DFT results

formula & case & method & remark & relative energy of the parent bulk polymorph, referenced to bulk monoclinic P21/c [meV per cation] \\
\hline
free-standing (001) slab of polar orthorhombic (Pca21) HfO$_{2}$ with 4 cation layers & polar axis: c, supercell: 1×2, negative-to-positive face transfer: 1 O²⁻ per 52 Å² & r²SCAN+rVV10 & not checked against measurements & 44.8 \\